Computed values

At the PBEsol level, Mg3HgZn2O6 in Cm, #8 shows a lattice constant a of 17.43 Å, a lattice constant b of 3.297 Å, a lattice constant c of 5.299 Å, a density of 5.457 g/cm³, a mean distance to the nearest neighbour of 1.987 Å and a β of the conventional cell of 90.50 °.
According to PBE, YCr2Fe4Ge6 in Cmcm has a lattice constant a of 8.197 Å, a lattice constant b of 17.74 Å and a lattice constant c of 5.118 Å.
At the PBE level, TaNb4N5 in R-3m, #166 (under 12 GPa pressure) shows a lattice constant a of 3.094 Å, a lattice constant c of 37.68 Å, a density of 9.926 g/cm³ and a mean distance to the nearest neighbour of 2.177 Å.
At the PBE level, CoNi2TeO6 in R3, #146 shows a lattice constant a of 5.159 Å, a lattice constant c of 13.96 Å, a density of 6.191 g/cm³ and a mean distance to the nearest neighbour of 2.007 Å.